First-principles data

[r2SCAN + T-matrix and Boltzmann transport] monoclinic Ga₂O₃, Li at an interstitial site, q = +1, defect density 1×10²⁰ cm⁻³, without phonon-carrier scattering, orientational average (remark: this method missed its lab check on dopants that give free carriers; the defect's scattering is probably a little low; probably a little high, from the phonon mesh): relative decrease in lattice thermal conductivity κL at 300 K = 13 %, defect contribution to the thermal resistivity at 300 K = 8.0 m K/kW
[BEEF-vdW on rev-vdW-DF2 geometries] bare W(110), ordered monolayer of the phosphonic acid C4H11O3P (R-PO(OH)2 → RPO3* + H2, R = butyl) (remark: this kind of calculation missed its lab check): surface coverage that minimizes the energy per molecule (out of 3.54, 4.04 and 4.72) = 4.04 molecules/nm²
[HSE06 on r2SCAN geometries] amorphous In-Zn oxide (In:Zn = 1:2), H atom (neighbours Zn at 1.70 Å (which has 4 O), In at 1.96 Å (4 O); nearest O at 2.17 and 2.39 Å) at interstitial H (charge 0; as H on metal; nearest metals Zn at 1.7 Å, In at 2.0 Å, Zn at 2.3 Å, In at 2.8 Å and In at 2.9 Å) (remark: a learned potential made the glass; the structure isn't a minimum in HSE06; this form is never the stable one in HSE06): A_iso(¹H) = 689 MHz, smallest-magnitude eigenvalue of the ¹H hyperfine matrix = 687 MHz, principal ¹H hyperfine coupling constant of intermediate magnitude = 688 MHz, largest-magnitude principal value of the ¹H hyperfine tensor = 693 MHz
[PBE0-D3(BJ)/SMD//B3LYP-D4 with no outer waters] the aqueous half-reaction [Pt(OH)2(H2O)4]²⁺ + 2 H⁺ + 2 e⁻ ⇌ [Pt(H2O)4]²⁺ + 2 H2O (remark: the same calculation in ωB97M-V/SMD missed its lab check; the method's mean absolute error on like measurements is 0.38 V): standard redox potential (vs. SHE) = 1.19 V